* gas-phase reaction Si(OMe)3(O2CH) → Si(OMe)3 + O2CH: ωB97M(2)//PBE0-D3(BJ) (remark: not checked against measurements) bond dissociation enthalpy at 298 K 535.9 kJ/mol
* Mo(110)/amorphous Al2O3/Mo(110) with an excess of 6.2 O atoms nm⁻², O atom (bonded to 3 Al at 1.77 to 2.07 Å; 1.7 Å from the defect's centre; 3.1 Å into the amorphous Al2O3 from the electrode's outer plane) at an O vacancy (3.9 Å into the amorphous Al2O3 from the electrode's outer plane) in a stack: r²SCAN ΔSCF (remark: atoms' shifts narrowly missed their lab check; one small model of the interface; the stack has a lower, rebuilt form; includes a wider rearrangement of the stack) ΔBE (O 1s, same atom, with defect minus without) 1.31 eV
* β-Si3N4, Si_{i} defect, charge +3, spin 1/2, about Cs symmetry, nucleus: N with 3 Si at 1.76 to 1.80 Å, 2.29 Å from the atom with the most spin: PBEsol on HSE06 geometries (remark: the sign means little, as η is near 1) ¹⁴N quadrupole coupling constant e²qQ/h 0.58 MHz
* polar orthorhombic (Pca21) HfO2, (001) thin film under +3% biaxial strain: r²SCAN+rVV10 (remark: not checked against measurements) lattice constant a 5.388 Å, lattice constant b 5.169 Å, c-axis length 4.965 Å
* scission of surface-bound Ru(CH3)Cl(CO)3 into surface-bound RuCl(CO)3 and CH3 on Ru(0001): harmonic transition-state theory on r²SCAN+rVV10//rev-vdW-DF2 (remark: the same calculation in rev-vdW-DF2 missed its lab check on barriers; no saddle, as the path falls straight to the products) log10(kf/s⁻¹) at 200 °C 10.7, log10(kf/s⁻¹) at 300 °C 11.0, log10(kf/s⁻¹) at 400 °C 11.2, log10 of the reverse rate constant in s⁻¹ at 300 °C, per site at unit coverages 2.9
* aqueous cleavage of the Si-O bond of Si(C2H5)(OH)2-OSiH3 (a cluster model of a low-k film or a silane's monolayer) by OH⁻, associative attack at 1 molar etchant, with 3 more water molecules included explicitly: PBE0-D3(BJ)/SMD//B3LYP-D4 (remark: this method missed its lab check) Δ‡G at 25 °C (greatest increase from the reactants or any preceding local minimum) 73.4 kJ/mol, log10 of the reaction rate per bond in 1/s from the Eyring equation at 25 °C with 1 M etchant -0.1
* In-Ga-Zn oxide (amorphous, 3:1:1 metal atomic ratio), O atom (bonded to 3 In and 1 Zn; 2.85 Å from the defect) at an O vacancy holding one H (charge +1; as H on metal; the missing O was bonded to 2 In and 1 Zn; nearest metals In at 1.9 Å, In at 2.2 Å, Zn at 3.0 Å, Ga at 3.2 Å and In at 3.7 Å): DFT (r2SCAN) (remark: not checked against measurements; a learned potential made the glass; includes a lasting rearrangement of the glass; without the cell's charged background, about 0.2 eV higher per unit of positive charge; with the core hole its sign may differ) initial-state ΔBE(O 1s) vs. the O mean in the defect-free film -0.16 eV, ΔEB(O 1s, initial state) with respect to the same site in the defect-free cell 0.04 eV
* one Mg atom on free-standing graphene with a divacancy whose 4 rim atoms each carry one H: r²SCAN+rVV10 (remark: this method missed its lab check) E_ads at the most favorable site, referenced to the isolated atom, positive for binding 0.18 eV, saddle-point energy for passing through, measured from the free-atom limit 1.26 eV, E_f at the lowest-energy site (μ_Mg = bulk Mg) 1.64 eV, saddle-point energy for Mg permeation through the sheet, relative to bulk Mg 3.08 eV, energy at the global minimum site vs. adatom on the pristine sheet -0.03 eV, ETS for penetration vs. adatom on the pristine sheet 1.40 eV